Computed values

| formula | system | theory | remark | initial-state Zn 2p ΔBE referenced to the defect-free host (1 atom, distance to defect center 2.5 Å, algebraic minimum over 2 nonequivalent sites at that distance) [eV] | zinc 2p initial-state chemical shift in binding energy, referenced to the perfect lattice and averaged over the 3 atoms in the higher-valued of 2 distinct sets lying 2.5 Å from the centre of the defect [eV] | ΔE<sub>B</sub>(Zn 2p) w.r.t. perfect bulk (initial-state approx., 1 atom, 3.2 Å from defect center) [eV] |
|---|---|---|---|---|---|---|
| B4 zinc(II) oxide | tellurium atom occupying an oxygen lattice site (TeO), charge 0 | r²SCAN | such values missed their lab check, which had only other elements | 0.59 | 0.70 | 0.13 |